{"compound": "WMoSe2Te2", "space_group": "P3m1, #156", "system": "Mo_W⁰ defect, biaxially strained by +2.25% in the (0001) plane, supercell of 24 atoms, pure-element chemical potentials", "method": "r2SCAN+rVV10", "remark": "doubtful: it includes the strain energy of another functional's geometry", "formation energy E_f [eV]": -0.61}
{"compound": "PbSnSTe", "space_group": "R3m", "method": "MACE-MPA-0 (machine-learned potential)", "average volume per atom [A^3/atom]": 30.6}
{"compound": "HfFe2", "space_group": "Fd-3m, #227", "method": "r2SCAN meta-GGA", "DOS near E_F (about ±0.4 eV) [states/eV per atom]": 0.461, "spin polarisation in the vicinity of the Fermi level [%]": -0.04, "maximum local spin moment [Bohr magnetons]": 2.469}
{"compound": "TiSiC2", "space_group": "P3m1", "system": "(11-20) surface, 6.5 Å film", "method": "RPBE", "EA [eV]": 3.24}
{"compound": "GaVC2", "space_group": "Cm, #8", "system": "Vac_C⁰ defect (site 5 of 10), periodic cell with 40 atoms", "method": "DFT (PBEsol)", "remark": "doubtful", "M_tot per cell [Bohr magnetons]": 0.271, "maximum local spin moment [Bohr magnetons]": 0.030}
{"compound": "HfZr5N6", "space_group": "C2/m, #12", "system": "(010) face, film thickness 14.5 Å", "method": "DFT (PBEsol)", "DOS near E_F (about ±0.2 eV) [states/eV per atom]": 0.361}
{"compound": "SnSi4C5", "space_group": "P3m1", "system": "neutral Si vacancy (site 3 of 4), 30-atom cell", "method": "DFT (PBEsol)", "mean outward relaxation of the nearest neighbours around the defect [Å]": 0.340, "displacement d_max of the most displaced host atom [Å]": 0.395}
{"compound": "Mo2ReS3Se3", "space_group": "Cm, #8", "system": "sheet, 2-layer slab", "method": "rev-vdW-DF2", "remark": "doubtful", "E_vac − E_F [eV]": 4.36}